* α-germanium selenide (space group Pnma): r2SCAN+rVV10 lowest optical phonon frequency 35 1/cm, max. Gamma-point phonon frequency (incl. LO/TO splitting) 236 1/cm
* titanium dioxide (space group P-31m): r2SCAN+rVV10 lowest optical phonon frequency -44 1/cm
* Cs3BiF6 (space group Fm-3m): r2SCAN+rVV10 lowest optical phonon frequency -93 1/cm
* tungsten oxytribromide (space group Immm): r2SCAN+rVV10 lowest optical phonon frequency 15 1/cm
* sodium chloride: r2SCAN+rVV10 lowest optical phonon frequency 184 1/cm, max. Gamma-point phonon frequency (incl. LO/TO splitting) 269 1/cm, ν(Na) for oscillation in unison with its own images 168 1/cm
* Be2MgBr6 (space group C2/m): r2SCAN+rVV10 lowest optical phonon frequency 49 1/cm, max. Gamma-point phonon frequency (incl. LO/TO splitting) 587 1/cm, total width Δω of the hyperbolic spectral ranges 247 1/cm
* UB2O6 (space group C2): r2SCAN+rVV10 lowest optical phonon frequency 75 1/cm, max. Gamma-point phonon frequency (incl. LO/TO splitting) 1574 1/cm, total width Δω of the hyperbolic spectral ranges 575 1/cm, lowest IR-active phonon frequency 136 1/cm
* TaScS4 (space group P2/m): r2SCAN+rVV10 lowest optical phonon frequency -116 1/cm, max. Gamma-point phonon frequency (incl. LO/TO splitting) 376 1/cm
* bismuth selenobromide (space group Pnma): r2SCAN+rVV10 lowest optical phonon frequency 23 1/cm, max. Gamma-point phonon frequency (incl. LO/TO splitting) 188 1/cm
* TlAg4Te3 (space group P4/mmm): r²SCAN lowest optical phonon frequency 22 1/cm, ω_max(Γ) without LO-TO splitting 137 1/cm, ν(Tl) for oscillation in unison with its own images 22 1/cm
* hexagonal antiperovskite Ba3SbN (space group P63/mmc): r2SCAN+rVV10 lowest optical phonon frequency 34 1/cm, max. Gamma-point phonon frequency (incl. LO/TO splitting) 453 1/cm, total width Δω of the hyperbolic spectral ranges 232 1/cm
* WNbNa2O5N (space group Pc): r2SCAN+rVV10 lowest optical phonon frequency 72 1/cm, max. Gamma-point phonon frequency (incl. LO/TO splitting) 1102 1/cm, total width Δω of the hyperbolic spectral ranges 609 1/cm, lowest IR-active phonon frequency 72 1/cm
* TlGe2SbSe6 (space group P1): r2SCAN+rVV10 lowest optical phonon frequency 23 1/cm, max. Gamma-point phonon frequency (incl. LO/TO splitting) 309 1/cm, ν(Tl) for oscillation in unison with its own images 34 1/cm
* CsSrI3 (space group Cmcm): r2SCAN+rVV10 lowest optical phonon frequency 29 1/cm, maximum phonon frequency ω_max 159 1/cm
* mercury(II) metavanadate (space group C2/m): r2SCAN+D4 lowest optical phonon frequency 80 1/cm, max. Gamma-point phonon frequency (incl. LO/TO splitting) 998 1/cm, total width Δω of the hyperbolic spectral ranges 664 1/cm, lowest IR-active phonon frequency 80 1/cm
* ScK3Cl6 (space group P21/c): r2SCAN+rVV10 lowest optical phonon frequency -21 1/cm, max. Gamma-point phonon frequency (incl. LO/TO splitting) 366 1/cm
* TlLiTe2 (space group I-42d): r2SCAN+rVV10 lowest optical phonon frequency 32 1/cm, max. Gamma-point phonon frequency (incl. LO/TO splitting) 340 1/cm
* KZnScSe3 (space group P21/m): r2SCAN+rVV10 lowest optical phonon frequency 47 1/cm, max. Gamma-point phonon frequency (incl. LO/TO splitting) 296 1/cm, total width Δω of the hyperbolic spectral ranges 142 1/cm, lowest IR-active phonon frequency 47 1/cm
* magnesium boron nitride (space group P-6m2): r2SCAN+rVV10 lowest optical phonon frequency 147 1/cm, max. Gamma-point phonon frequency (incl. LO/TO splitting) 1845 1/cm, total width Δω of the hyperbolic spectral ranges 269 1/cm
* ZrCl4 (space group Fdd2): r2SCAN+D4 lowest optical phonon frequency 57 1/cm, max. Gamma-point phonon frequency (incl. LO/TO splitting) 429 1/cm, total width Δω of the hyperbolic spectral ranges 159 1/cm, lowest IR-active phonon frequency 75 1/cm
* Ba2BiBrCl6 (space group Imm2): r2SCAN+rVV10 lowest optical phonon frequency 23 1/cm, maximum phonon frequency ω_max 248 1/cm
* cubic barium fluoride (space group Fm-3m): r²SCAN lowest optical phonon frequency 185 1/cm, spectral width with ε′ < 0 between 30 and 330 cm⁻¹ 145 1/cm
* TiO5C2 (space group Imm2): r2SCAN+rVV10 lowest optical phonon frequency 176 1/cm, max. Gamma-point phonon frequency (incl. LO/TO splitting) 1791 1/cm, total width Δω of the hyperbolic spectral ranges 719 1/cm, lowest IR-active phonon frequency 213 1/cm
* LiWO2N (space group Cc): r2SCAN+rVV10 lowest optical phonon frequency 147 1/cm, max. Gamma-point phonon frequency (incl. LO/TO splitting) 1106 1/cm, total width Δω of the hyperbolic spectral ranges 647 1/cm, lowest IR-active phonon frequency 147 1/cm